First-principles data

Q: What does PBEsol ΔSCF on r²SCAN+rVV10 geometries give for a surface Sr atom (bonded to 8 O; 1.6 Å below the surface's top heavy atom; one of 8 alike) of hydroxylated tetragonal SrTiO3(001), SrO-ended, with 3.3 OH that bridge two Sr and 3.3 lattice OH per nm² (remark: its lab check passed, but had no case like this; the real surface's full reconstruction is left out; the surface is metastable, as it has a lower form; its calibration, in a metal, may not carry over)?
A: The vacuum-referenced Sr 3d5/2 core-level binding energy calibrated against one experimental peak is 136.68 eV.